[r²SCAN] MnMoN2 (space group Pbcm, no. 57): net moment = 0.00 μB/atom
[r²SCAN] NaEu3N (space group P63/mmc): net moment = 0.00 μB/atom
[GGA-PBE] NdCr2B6 (space group Immm, no. 71) (remark: 4f moments left out): net moment = 0.00 μB/atom
[GGA-PBE] Pt5Al3 (space group Pbam, no. 55): net moment = 0.00 μB/atom
[r2SCAN+rVV10] MgGeF6 (space group R-3, no. 148): net moment = 0.00 μB/atom
[r²SCAN] LuNiSi (space group Pnma, no. 62): net moment = 0.00 μB/atom
[r2SCAN+D4] CH3BF2 (space group P21/m, no. 11): net moment = 0.00 μB/atom
[GGA-PBE] ScTiCrB6 (space group Pmma, no. 51): net moment = 0.00 μB/atom
[r²SCAN] KLiO (space group Cmce, no. 64): net moment = 0.00 μB/atom
[r²SCAN] Lu2ScAu2 (space group P4/mbm, no. 127): net moment = 0.22 μB/atom
[r2SCAN+U] Rb2CrCl4 (space group Cmce, no. 64) (remark: the magnetic order is undecided): net moment = 0.57 μB/atom
[r²SCAN] boehmite (AlO(OH)) (space group Cmc21, no. 36): net moment = 0.00 μB/atom
[r²SCAN] ZrCuAs (space group P63/mmc): net moment = 0.00 μB/atom
[GGA-PBE] DyAsS (space group Pnma, no. 62) (remark: 4f moments left out): net moment = 0.00 μB/atom
[r²SCAN] Al4Mo3O3N6 (space group P321, no. 150): net moment = 0.00 μB/atom
[HSE] NaBaPtH5 (space group Pmmm, no. 47): net moment = 0.00 μB/atom